First-principles data

Task: estimate the r²SCAN+rVV10 result for monoclinic Y3C4Cl2 [#12].
Answer: formation energy -1.13 eV per atom